DFT results

Al3Ni2Y (space group P6/mmm) / r2SCAN+rVV10 / calculated band-gap energy: 0.00 eV